{"compound": "Ge11Si", "space_group": "P3m1", "method": "LDA", "remark": "doubtful", "electron effective mass m* [m_0]": 0.06}